Calculated properties

At the HSE06 on r²SCAN+rVV10 geometries level, an unsupported (011) nanosheet comprising 3 cationic layers of antipolar Pbca-HfO2 (pristine surface, indexed using lattice parameters 10.0, 5.2 and 5.0 Å) (remark: not checked against measurements; the film left that phase as it relaxed, and what it became depends on the search) shows an excess energy per surface area (mean of both faces, relative to the crystal) of 1.243 J/m², an energy relative to the bulk monoclinic (P21/c) phase of 993.6 meV per cation and a magnitude of the difference between its faces' vacuum levels of 0.00 eV. According to r²SCAN on r²SCAN+rVV10 geometries, a freestanding Hf0.5Zr0.5O2 membrane with (112) faces and 8 cation layers, derived from the tetragonal P42/nmc polymorph (alternating Hf/Zr planes, 2 F substituting for each of 3 O per 37 Å² per side, indexed to a 3.6 × 3.6 × 5.2 Å cell) (remark: not checked against measurements; the film left that phase as it relaxed, and what it became depends on the search) has an excess energy per surface area (mean of both faces, relative to the crystal and free HF and H2O at 0 K) of -1.338 J/m², an energy relative to the bulk monoclinic (P21/c) phase and free HF and H2O at 0 K of -268.6 meV per cation and a magnitude of the difference between its faces' vacuum levels of 0.01 eV. According to r²SCAN+rVV10, an unsupported 6-cation-layer (001) slab cleaved from ferroelectric o-ZrO2 (Pca21) ([001] polar axis, 1×2 in-plane cell, 1 F⁻ per 53 Å² cell added to the positive side, each paired with one F replacing O on the negative side) (remark: not checked against measurements; includes the effect of the field from its faces' net charge) has an excess energy per surface area (mean of both faces, relative to the crystal and free HF and H2O at 0 K) of 1.577 J/m² and an energy relative to the bulk monoclinic (P21/c) phase and free HF and H2O at 0 K of 472.6 meV per cation.